| Crystal | Symmetry | System | Theory | Work function [eV] |
|---|---|---|---|---|
| WRuB4 | P-6m2 | (11-20) surface, 8.7 Å film | LDA | 4.91 |
| Ga₂Ir₄SrGe₄ | - | film with its surfaces parallel to the (001) planes, about 9 Å thick (on the ordered crystal's own axes), with Pb for the outermost Ge | PBEsol | 4.27 |
| AlMo₂Ti₃ | P4/mmm | (101) surface plane, 12.1 Å film | LDA | 3.74 |
| HfTi2Ge2 | P4/mbm | (101) surface, 12.2 Å film | HSE06 | 3.80 |
| Sn₂Pd₂Y | P4/nmm | (100) surface plane, 8.8 Å film | SG4 | 4.15 |
| InAu₂Mg₃ | P4/mmm | (101) surface plane, 9.4 Å film | PBEsol | 3.94 |
| AgPdZrMg | F4̄3m | (110) surface plane, 9.3 Å film | r²SCAN | 3.84 |
| WTa₁₁ | Cmmm | (010) surface plane, 6.9 Å film | r2SCAN+SOC | 4.84 |